DFT results

Calculations on trigonal Mo3SCl7 (space group P3m1) with r2SCAN+U+rVV10 yield a V_zz at the Mo nucleus of 1.34 ×10²¹ V/m², an asymmetry parameter of the electric field gradient at Mo of 0.52, a Mo NQCC (absolute value) of 0.711 MHz, a Mo NQR frequency ν_NQR (highest line) of 0.204 MHz, a V_zz at the S nucleus of -4.08 ×10²¹ V/m² and an asymmetry parameter of the electric field gradient at S of 0.14.